Computed values

DFT (r2SCAN) predicts that Au dissolved in RuSi (space group Pm-3m) (rich limits from the elemental reference phases or the onset of spontaneous vacancy formation, neglecting secondary compound phases) (remark: this method missed its lab check; may not be converged with the cell's size; this route is in doubt) has an equilibrium activation energy of diffusion by Ru vacancies, from its most stable site (Ru-rich) of 4.86 eV, an equilibrium activation energy of diffusion by Si vacancies, from its most stable site (Ru-rich) of 2.38 eV, an equilibrium activation energy of diffusion by Ru vacancies, from its most stable site (Si-rich) of 4.05 eV and an equilibrium activation energy of diffusion by Si vacancies, from its most stable site (Si-rich) of 2.66 eV.